LAK gives CdSnGe2O7 [C2] (-1% uniaxial strain along [100]) a harmonic mean of the directional hole effective masses of 2.352 m_0.

PBE gives a 2D sheet of SnZrO4 a formation energy from the elements of -2.29 eV/atom.

PBE gives monoclinic Sn2ZrHfSe8 [C2] (-3% biaxial strain parallel to (010), zero out-of-plane strain) (remark: doubtful) a harmonic mean of the directional hole effective masses of 0.592 m_0.

r2SCAN predicts that orthorhombic Ga3Ag [Cmmm] has a density of states within about 0.2 eV of the Fermi energy of 0.338 states/eV per atom and an average Fermi velocity of 11.89 10⁵ m/s.

PBEsol gives monoclinic W2Zn3Mg3N8 [Pm] ((001) biaxial strain, ε = -1.5%) a unit cell dimension a of 5.188 angstrom, a cell parameter along the b axis of 6.523 angstrom, a lattice parameter c of 5.804 angstrom, a volumetric mass density of 6.330 g/cc, an average nearest-neighbor distance of 1.930 angstrom and a minimum first-shell coordination distance d_min of Mg of 2.040 angstrom.

HSE06@PBE predicts that PbSrSn2O6 [Fm-3m] has a theoretical smallest direct gap of 3.172 eV.

PBEsol gives monoclinic Al2In2S3Se [Pm] an atomic volume of 22.2 A^3/atom.

MACE-MPA-0 (machine-learned potential) gives orthorhombic Zr2TiO6 [Immm] (3 GPa) a wavenumber of the lowest-lying optical phonon at the Brillouin zone centre (negative if imaginary) of -128.7 cm^-1.

PET-OMat-S (machine-learned potential) predicts that Zr2CSn MAX phase [P6_3/mmc] ((0001) biaxial strain, ε = +0.75%) has an atomic volume of 18.4 A^3/atom.

r2SCAN predicts that a 2D sheet of Mn2AsPS6 (biaxial strain ε_∥ = +6%) (remark: doubtful) has an electron affinity of 5.98 eV.

PBE predicts that HfTaSi4 [F222] has a unit cell dimension a of 4.939 angstrom, a cell parameter along the b axis of 8.491 angstrom, a lattice parameter c of 8.789 angstrom, a volumetric mass density of 8.502 g/cc, an average nearest-neighbor distance of 2.595 angstrom and a minimum first-shell coordination distance d_min of Si of 2.568 angstrom.

PET-OMAD-S (machine-learned potential) gives cubic AlCuCs2Cl6 [Fm-3m] an atomic volume of 23.7 A^3/atom.